| Crystal | Method | Remark | Result |
|---|---|---|---|
| single Al adatom on free-standing pristine monolayer 1H-MoS2 under 2% biaxial tensile strain | HSE06+rVV10 on r2SCAN+rVV10 geometries | not checked against measurements | out-of-plane migration barrier through the layer from the landing site 2.47 eV |
| one Bi atom on free-standing monolayer h-BN with a four-atom hole (one N and its three neighbours) whose 6 rim atoms each carry one H | rev-vdW-DF2 on r2SCAN+rVV10 geometries | not checked against measurements; assumes that the spin changes freely | out-of-plane migration barrier through the layer from the landing site 2.32 eV |
| one Zn atom on a free-standing 1H-WS2 monolayer with a top-bottom S vacancy pair at the closest possible separation | HSE06+rVV10 on r2SCAN+rVV10 geometries | not checked against measurements | out-of-plane migration barrier through the layer from the landing site 3.27 eV |
| one Hf atom on a free-standing pristine PtS2 monolayer with the octahedral 1T structure | HSE06+rVV10 on r2SCAN+rVV10 geometries | not checked against measurements; a trap on the path costs more to leave | out-of-plane migration barrier through the layer from the landing site 0.54 eV |
| one Hf atom on free-standing pristine monolayer 1H-TaS2 | r2SCAN+rVV10 on rev-vdW-DF2 geometries | not checked against measurements; noisy, as this method makes the sheet falsely magnetic | out-of-plane migration barrier through the layer from the landing site 3.75 eV |
| Zn/1T-SnS2 monolayer with one upper-face S monovacancy (one Zn atom, no substrate) | HSE06+rVV10 on r2SCAN+rVV10 geometries | not checked against measurements; may not be converged; a trap on the path costs more to leave; from below, a trap on the path costs more to leave | penetration barrier from above, relative to the landing site 0.29 eV; Ea for penetration of the sheet from below, from the landing site 0.38 eV |
| single Nb atom on a freestanding h-BN monolayer with a tetravacancy made by removing one boron atom and its three nearest neighbours | r2SCAN+rVV10 | not checked against measurements; the atom falls into the opening, which then holds it; leaving the opening costs more | out-of-plane migration barrier through the layer from the landing site 0.00 eV |
| one Co atom on free-standing monolayer 1H-MoTe2 with one Te vacancy in the upper face | RPBE on r2SCAN+rVV10 geometries | not checked against measurements; assumes that the spin changes freely | penetration barrier from above, relative to the landing site 2.69 eV; Ea for penetration of the sheet from below, from the landing site 0.12 eV |
| one Na atom on free-standing monolayer 1H-MoS2 with Nb in place of one Mo | rev-vdW-DF2 on r2SCAN+rVV10 geometries | not checked against measurements | out-of-plane migration barrier through the layer from the landing site 9.35 eV |
| one Pt atom on free-standing monolayer 1H-MoS2 with two S vacancies, one in each face and as close as they can be, at 6% biaxial tension | rev-vdW-DF2 on r2SCAN+rVV10 geometries | not checked against measurements | out-of-plane migration barrier through the layer from the landing site 0.00 eV; barrier to cross the sheet from its most stable binding site 0.05 eV |
| individual Ga atom on a free-standing graphene membrane with one C vacancy, its 3 undercoordinated neighbours replaced by N | RPBE on r2SCAN+rVV10 geometries | not checked against measurements; leaving the opening costs more | out-of-plane migration barrier through the layer from the landing site 3.59 eV |
| one Fe atom on free-standing graphene with a Stone-Wales defect | RPBE on r2SCAN+rVV10 geometries | not checked against measurements; assumes that the spin changes freely | out-of-plane migration barrier through the layer from the landing site 2.58 eV |